compound; symmetry; case; functional; remark; result
gaseous CuClBr; -; name: bromochlorocopper; binary-encounter-Bethe (BEB) theory on Hartree-Fock orbitals with an ωB97M-V threshold; "not checked against measurements; Hartree-Fock's electronic state may differ from DFT's"; "maximum total ionisation cross section by electron impact 9.88 Å²; electron ionization (EI) cross-section peak energy 68 eV"
aluminum (111) surface, bare before adsorption, with 10.9 × 10¹⁴ F atoms/cm² adsorbed; -; in-plane supercell area: 0.83 nm2; r²SCAN+rVV10; a rebuilt layer, which a real surface needn't reach; "mean Bader charge on the unmodified surface, lifted Al bonded to 5 added F 0.01 e; average Bader charge after modification on lifted surface Al bonded to 5 added F 2.64 e"
amorphous In-Ga-Zn-O (In:Ga:Zn = 1:3:2); -; "O atom (neighbours Ga at 1.82 Å (which has 4 O), Ga at 1.83 Å (4 O), Zn at 2.06 Å (4 O); 3.9 Å from the defect) at an O vacancy (charge 0; the missing O was bonded to 1 In, 1 Ga and 1 Zn; nearest metals Zn at 1.7 Å, In at 2.0 Å, Ga at 2.6 Å, Zn at 3.2 Å and Ga at 3.6 Å), spectral broadening 1 eV, measured ZnO peak used as the energy calibration standard"; LAK with a full core hole on r²SCAN geometries; "not checked against measurements; a learned potential made the glass"; "O K-edge XANES peak height (absolute cross section, peak 1 of 3) 0.98 Mb; σ_peak (O K-edge, 2nd of 3 peaks) 1.08 Mb; O K-edge absorption cross section at the 3rd of 3 peaks 0.51 Mb"
HCl adsorption complex on hydroxylated m-ZrO2(-111) (2.3 terminal OH/nm², 2.3 bridging OH/nm², 2.3 H2O/nm²); -; coverage 0.75 × 10¹⁴ cm⁻², molecular state; r²SCAN+rVV10; at best metastable, as a reacted form is lower in r2SCAN+rVV10; "distortion energy of the surface on adsorption 0.20 eV; energy cost of distorting the adsorbate from its free geometry to its adsorbed geometry 0.06 eV; interaction energy of the strained adsorbate and surface in the distortion/interaction analysis -0.72 eV; non-local van der Waals contribution to the adsorption energy -0.14 eV; ΔZPE_ads 0.05 eV; highest harmonic ν̃ of the adsorbate 2107 1/cm"
SiH2N(CH3)2(ads) → N(CH3)2(ads) + SiH2(ads) on Mo(111); -; -; r²SCAN+rVV10//rev-vdW-DF2; the same calculation in rev-vdW-DF2 missed its lab check; intrinsic activation energy of the surface step, from the adsorbed reactant 0.72 eV
O vacancy with added NH near the interface of amorphous HfO2 on amorphous In2O3; -; 0.6 Å from interface 1 on the amorphous In2O3 side; TASK; "one site in one model; a metastable level in HSE06; the glass itself may hold the carrier; the same calculation in HSE06 missed its lab check"; Fermi level above the amorphous In2O3 VBM at which charge states +1 and 0 have equal formation energy 0.04 eV
Ru(0001)-(2×2) with 0.25 ML of O in hcp sites; -; "C atom (bonded to 2 H and 2 C; one of 2 alike) of intact adsorbed tricarbonyl(1,3-cyclohexadiene)ruthenium, surface coverage 0.99 nm⁻²"; PBEsol ΔSCF on r²SCAN+rVV10 geometries; its lab check passed, but had no case like this; E_B(C 1s) (E_F = 0, calibrated to one experimental line) 284.75 eV
wurtzite GaN; P63mc, #186; Rh-on-Ga substitution, overall spin moment 2 μB when the defect charge is 0, 3 μB when it is -1; HISS; such values missed their lab check; "PL FWHM (0 K, electron capture, initial charge 0) 0.49 eV; emission linewidth at 0 K for hole capture by the -1 charge state 0.46 eV"
amorphous Ga2O3; -; "15 non-hydroxyl O atoms (those within 4 Å of the defect) at interstitial H (charge -1; as a hydroxyl; nearest metals Ga at 2.4 Å, Ga at 2.4 Å, Ga at 2.5 Å, Ga at 2.8 Å and Ga at 3.2 Å)"; r2SCAN meta-GGA; "not checked against measurements; a learned potential made the glass; metals trap two of the electrons, and in HSE06 such forms are almost never as stable as charge +1; includes a lasting rearrangement of the glass; without the cell's charged background, about 0.2 eV higher per unit of positive charge"; mean initial-state O 1s core-level shift (CLS) in binding energy vs. the same atoms without the defect -0.05 eV
AlN; P63mc, #186; ordered alloy formed by replacing 1 out of every 8 N atoms with Si, wurtzite phase, neutral Al8N7Si cell with P3m1 symmetry, sheared on the (10-10) plane in the [-12-10] direction, all other stresses relaxed to zero; r2SCAN meta-GGA; -; "volumetric strain at a shear strain of 21% -2.0 %; volumetric strain at a shear strain of 24.5% -2.6 %; volumetric strain at a shear strain of 26.6% -3.0 %; volumetric strain at a shear strain of 27.4% -3.1 %; volumetric strain at a shear strain of 28% -3.2 %; volumetric strain at a shear strain of 28.9% -3.3 %"
diffusion of the Mo self-interstitial along the coincidence interface of tetragonal MoSi2(110) with bcc Ta(110); -; coincidence lattice with 3:7 surface cells, θ = 24.7°, ε(Ta) = 1.4%, -3.1%; RPBE; "the same calculation in r2SCAN missed its lab check; an idealized interface; metastable, as the host can rebuild around the defect; the defect's lowest form includes an antisite, and might come apart"; point-defect segregation energy from bulk MoSi2 (negative if exothermic) -3.35 eV
Rh2Si (001); Pnma, #62; outer planes as cut: Rh/Si/Rh/Rh at depths of 0.0/0.7/0.9/2.0 Å, axes: 5.5 × 3.9 × 7.4 Å; rev-vdW-DF2; not checked against measurements; surface formation energy 2.39 J/m²
amorphous In-Ga-Zn-O (In:Ga:Zn = 2:1:1); -; "O atom (bonded to 2 In and 1 Zn; to 2 In and 2 Zn without the defect; 3.06 Å from the defect) at interstitial H (charge -1; as a hydroxyl; nearest metals In at 2.5 Å, Zn at 2.6 Å, Ga at 2.6 Å, In at 2.6 Å and In at 3.0 Å)"; HSE06 on r²SCAN geometries; "such values missed their lab check; a learned potential made the glass; it may ionize in a larger cell; metals trap two of the electrons, and in HSE06 such forms are almost never as stable as charge +1; includes a lasting rearrangement of the glass"; oxygen-17 quadrupolar coupling C_Q 4.52 MHz
InN; P63mc, #186; substitutional Ge solute on the In site at the (0001) deformation fault (I2), charge state +1; r2SCAN meta-GGA; not checked against measurements; "dopant segregation energy at the site closest to the fault plane, taken from the side of the polar fault with the lower dopant energy, negative values meaning segregation is favored 0.124 eV; minimum segregation energy over sites near the planar fault, for the side of the polar fault on which the defect has the lower energy, negative if bound to the fault -0.001 eV"
gas-phase ion-pair formation e⁻ + WF5(NHMe) → WF5⁻ + NHMe⁺ (rearranged) + e⁻; -; -; ωB97M-V//ωB97X-D3(BJ); "not checked against measurements; far from the other functionals"; 0 K thermochemical limit for the reaction 6.72 eV
cleavage of the Si–Ge bond by aqueous HF2⁻ in the SiH2(GeH3)-GeH3 cluster model of SiGe; -; 3 additional explicit water molecules, 1 M etchant, associative mechanism; ωB97M-V/SMD//B3LYP-D4; "this method missed its lab check; rough, as its top isn't a saddle; ωB97M-V's barriers for Ge and SiGe are far above those from measured etch rates"; "gas-phase electronic contribution to ΔG‡ at 25 °C -25.4 kJ mol⁻¹; continuum solvation term of the activation Gibbs energy ΔG‡ at 25 °C 51.3 kJ mol⁻¹; ΔZPE‡ at 25 °C 1.5 kJ mol⁻¹; ΔH‡_thermal (25 °C, excl. ZPE) 2.8 kJ mol⁻¹; −TΔ‡S (25 °C) 45.2 kJ mol⁻¹"
abstraction reaction Al(CH3)2Cl + H → Al(CH3)2 + HCl in the gas phase; -; -; ωB97M-V//ωB97X-D3(BJ); -; "Eckart tunneling coefficient of the highest-lying transition state at 100 °C 1; Eckart tunneling coefficient of the highest-lying transition state at 200 °C 1; Eckart tunneling coefficient of the highest-lying transition state at 300 °C 1; Eckart tunneling coefficient of the highest-lying transition state at 400 °C 1"
isolated neutral Ga–Tc diatomic system; -; for the lowest state found, signed by the polarity of the technetium end; scalar-relativistic r²SCAN; -; "dipole moment with the atoms 1.3 Å apart 2.29 D; dipole moment with the atoms 1.4 Å apart 2.37 D; dipole moment with the atoms 1.5 Å apart 0.07 D; dipole moment with the atoms 1.6 Å apart 0.21 D; dipole moment with the atoms 1.8 Å apart 0.40 D; dipole moment with the atoms 2 Å apart 0.52 D"
HfSiO4; I41/amd; interstitial C; G0W0@r²SCAN + r²SCAN relaxation energies; "a lower state may be missing; the host's gap may be too narrow; not converged with the cell's size; not checked against measurements"; "trap level E_t − E_v (0/2+) 3.87 eV; trap level E_t − E_v (1-/0) 4.59 eV; trap level E_t − E_v (2-/1-) 5.12 eV"
Ga-substituted 3C-SiC (F-43m) at a doping level of 3.0×10²¹ atoms/cm³ (6.25% of C lattice positions); -; periodically repeated neutral dopants, lattice constants fixed at the undoped r2SCAN values, no SOC; TASK on r²SCAN geometries; "not checked against measurements; its carriers are neither clearly free nor bound; the conduction band edge is ill-defined"; "doping-induced shift of the lowest majority-spin CBM sublevel -0.369 eV; fraction of the majority-spin conduction-band-edge spectral weight in the lowest of its split levels 30 %; energy change from undoped to doped crystal for the second-lowest majority-spin sublevel of the conduction band minimum 0.256 eV; spectral weight of the second-lowest level into which the conduction band edge splits (majority spin) 65 %"
surface-hydroxylated m-HfO2(-111) (2.3 OH_t and 2.3 OH_br per nm²); -; F atom (bonded to S, and to Hf of the surface) of intact adsorbed SF6, surface coverage 0.76 nm⁻²; r²SCAN ΔSCF on r²SCAN+rVV10 geometries; "not checked against measurements; less sure, as electrons probably drifted into a level that the hole pulls down"; "F 1s BE shift (reference: F attached to S in SF6 vapor) -1.04 eV; F 1s core-level shift minus its initial-state part, relative to F bonded to S in gas-phase SF6 -1.57 eV"
intermediate in the aqueous cleavage of the Si-N bond of Si(NHSiH3)2(OH)-NHSiH3 (a cluster model of silicon nitride) by HCl; -; "3 further explicit waters, etchant at 1 mol/L, its parts already together, associative path; at this point: adduct"; B3LYP-D4/C-PCM; -; "Si-N bond distance (bond to the leaving group) 1.926 Å; new Si–Cl bond length 2.481 Å; angle of the new bond relative to the bond to the leaving group 174 deg"
reaction in water in which peracetic acid oxidizes the Si–Si bond of Si(SiH3)2(OH)–SiH3 (a molecular model of silicon); -; 3 more waters included explicitly, 1 mol dm⁻³ etchant, oxidation proceeds stepwise; PBE0-D3(BJ)/SMD//B3LYP-D4; this method missed its lab check; "free energy of the pre-reaction complex with respect to the isolated reactants at 25 °C 19.0 kJ mol⁻¹; Gibbs free energy of the first transition state (Si-O bond formation) relative to the separated reactants at 25 °C 85.9 kJ mol⁻¹; free energy ΔG of the reaction intermediate referenced to infinitely separated reactants (adduct, 25 °C) 75.9 kJ mol⁻¹; relative Gibbs energy of TS2 at 25 °C (forming Si–O, breaking Si–Si and O–O, separated reactants = 0) 79.6 kJ mol⁻¹; relative Gibbs energy of the post-reaction complex (25 °C, separated reactants as zero) -483.3 kJ mol⁻¹"
bare Ge(100) p(2×2) surface with tilted dimers; -; Cl atom (bonded to Hf, and to Ge of the surface) of intact adsorbed HfCl4, surface coverage 0.78 nm⁻²; HSE06 ΔSCF on r²SCAN+rVV10 geometries; its lab check passed, but had no case like this; Cl 2p3/2 binding energy (referenced to the vacuum level of the adsorbate-free surface, calibrated to one measured line) 204.06 eV